First-principles data

Crystal & Case & Functional & Remark & Result \\
\hline
the gas-phase dissociation SnMe3I → SnMe2I + CH3 & - & B2GP-PLYP-D3(BJ)//ωB97X-D3(BJ) & not checked against measurements & bond dissociation energy at 0 K 2.83 eV \\
amorphous InGaZnO4 (cooled at 270 K/ps) & Ga atom (neighbours O at 1.80, 1.83 and 1.90 Å; H at 1.58 Å; nearest metal In at 2.95 Å; 1.58 Å from the defect) at an O vacancy holding one H (charge +1; as H on metal; the missing O was bonded to 2 In and 1 Ga; nearest metals Ga at 1.9 Å, In at 2.1 Å, In at 2.5 Å, Ga at 3.5 Å and In at 3.5 Å) & r²SCAN & such values missed their lab check; a learned potential made the glass & quadrupole coupling C_Q of ⁷¹Ga 25.7 MHz; field-gradient asymmetry η 0.41 \\
InAs (F-43m) at a substitutional Te doping level of 6.6×10²⁰ cm⁻³ (As-site dopant fraction x = 3.7%) & periodic doping, neutral charge state, lattice vectors held at pristine r2SCAN+rVV10 values, SOC off & HSE06 on r2SCAN geometries & not checked against measurements; the sampled k-points may miss some valleys & Fermi level above the conduction band edge (undoped host with as many electrons in jellium) 1.402 eV \\
bare W(110) surface & reaction C2H5S* → C2H5* + S* at a full inhibitor layer of diethyl sulfide (bound by Et2S → C2H5S* + C2H5*; 2.7 per nm²), 1.48 nm² supercell & transition-state theory on r2SCAN+rVV10 & this method missed its lab check on layers' densities and losses; the loss may only thin the layer; the product can fall back, so it assumes a further step that takes 1 s; the products may lie far above their lowest places & log10 of the net rate per site in s⁻¹, ignoring competing reactions (150 °C) 10.5; log10 of the net rate per site in s⁻¹, ignoring competing reactions (250 °C) 8.6; log10 of the net rate per site in s⁻¹, ignoring competing reactions (350 °C) 7.2; log10 of the net rate per site in s⁻¹, ignoring competing reactions (450 °C) 6.2 \\
amorphous HfO2 surface at a coverage of 6.7 OH per nm² & Al atom (bonded to 3 C, and to O of the surface) of intact adsorbed AlEt3, θ = 0.84 nm⁻² & r2SCAN ΔSCF on r2SCAN+rVV10 geometries & not checked against measurements; one small patch, and a learned potential made the glass & core-level Al 2p3/2 binding-energy shift (relative to Al bonded to 3 C in gaseous AlEt3) -2.67 eV; initial-state part of the Al 2p3/2 shift (relative to Al bonded to 3 C in gaseous AlEt3) -1.51 eV; final-state (screening) part of the Al 2p3/2 shift (relative to Al bonded to 3 C in gaseous AlEt3) -1.16 eV \\
(101) face of alpha-cristobalite SiO2 carrying 4.9 hydroxyls per square nanometre as single silanols & surface O atom (bonded to H and Si, and to Sn of the adsorbate; donating an H bond to O; level with the adsorbate-free surface's top heavy atom) beside the adsorbed product of the step Sn-O-H* + HfCl4 → Sn-O-HfCl3* + HCl (earlier: SnCl4 binds at O-H and loses Cl as HCl, then H2O replaces the grafted group's Cl with OH, releasing HCl (three times)), θ = 0.61 nm⁻² & r2SCAN on r2SCAN+rVV10 geometries & the product may have lower forms & Bader charge of O (ground state) -1.47 e; Bader charge of O (with the core hole, counting its charge) -0.92 e \\
gaseous SiH2(NH2)2 & name: diaminosilane & binary-encounter-Bethe (BEB) theory on Hartree-Fock orbitals with an ωB97M-V threshold & not checked against measurements & total electron-impact ionization cross section at 70 eV 8.86 Å²; total electron-impact ionization cross section at 100 eV 8.60 Å²; total electron-impact ionization cross section at 200 eV 6.78 Å²; total electron-impact ionization cross section at 500 eV 3.96 Å²; total electron-impact ionization cross section at 1000 eV 2.39 Å² \\
amorphous In-Ga-Zn oxide (In:Ga:Zn = 4:2:3) & H atom (of a hydroxyl; nearest O at 0.989 and 1.78 Å; its O has Zn at 1.98 Å (which has 4 O), Zn at 2.05 Å (4 O), Zn at 2.06 Å (4 O)) at interstitial H (charge +1; as a hydroxyl; nearest metals Zn at 2.3 Å, Zn at 2.4 Å, Zn at 2.8 Å, In at 2.9 Å and Zn at 2.9 Å) & LAK on r2SCAN geometries & such values missed their lab check, which had only other elements; a learned potential made the glass & quadrupole coupling C_Q of ²H 0.220 MHz; field-gradient asymmetry η 0.05 \\